Compound	Space group	Theory	Result
Hf3Sn	I4/mmm	r2SCAN, from the Fermi surface	mean plasma frequency 3.93 eV
As1 In3 Se3	Cm, monoclinic	r2SCAN+rVV10	density 5.33 g/cm³; energy above competing phases 18 meV/atom; cohesive energy 3.30 eV/atom
Bi3 In1 O16 Ta4	P2, monoclinic	r²SCAN	bulk modulus 99 GPa
Be1 Ge1 N2	Pna2$_{1}$, orthorhombic	r²SCAN	lattice thermal conductivity along a at 300 K by the Boltzmann equation in r2SCAN 65.23 W/(m K); lattice thermal conductivity along b at 300 K by the Boltzmann equation in r2SCAN 68.83 W/(m K); lattice thermal conductivity along c at 300 K by the Boltzmann equation in r2SCAN 67.67 W/(m K); free path beyond which half of the heat is carried at 300 K by the Boltzmann equation in r2SCAN 293.8 nm; mean lattice thermal conductivity with one isotope of each element at 300 K by the Boltzmann equation in r2SCAN 78.83 W/(m K); share of the heat-carrying phonons' scattering that is by four-phonon collisions at 300 K by the Boltzmann equation in r2SCAN 1.0 %
mullite-type Bi$_{2}$Al$_{4}$O$_{9}$	-	HSE	calculated band gap 4.1 eV
La3 N2 Sb1	Pmmn, orthorhombic	BSE on r2SCAN	linear dichroism of the N K edge 1.18 Mb; depth of the N K edge's first peak under the conduction band by the Bethe-Salpeter equation -4.0 eV
ZnZr6N4	Cmcm	r²SCAN	shear modulus 109 GPa; Young's modulus 275 GPa
Ag2 Ga2 Se3 Te1	C2, monoclinic	HSE	volume 26 Å³/atom
MgTe	F-43m	r2SCAN+rVV10	lattice thermal conductivity in its best direction at 300 K by the Boltzmann equation in r2SCAN 15.26 W/(m K)
Al1 B8 Ta3	P6/mmm, hexagonal	derived from Eliashberg theory (on r2SCAN's linear response, with PBEsol's spin-orbit correction)	thermodynamic critical field at 0 K 45 mT
Cd1 Mg1 S2	I$\bar{4}$2d, tetragonal	HSEsol	electronic permittivity 4.47; lowest optical vibration at Γ 70 cm⁻¹; highest vibration at Γ, with the longitudinal shift 399 cm⁻¹
Sc2SeO6	P212121	r²SCAN	bulk modulus 173 GPa
Ba1 O4	C2/c, monoclinic	r2SCAN+rVV10	density 4.75 g/cm³; energy above competing phases 47 meV/atom; cohesive energy 4.00 eV/atom; states at Fermi level 0.41 per eV per atom
In1 Sb1 Se1	P$\bar{3}$m1, trigonal	HSE	calculated band gap 0.4 eV
Cu1 O2 Pd1	Pmna, orthorhombic	Meep, on r2SCAN with the gap of HSE06	wire-grid extinction ratio at 365 nm 18.8 dB; wire-grid transmittance at 365 nm 71 %
BiGaO3	Pcca	HSE06 with spin-orbit coupling where it matters, at 300 K	density-of-states mass of the electrons in HSE06 0.38 mₑ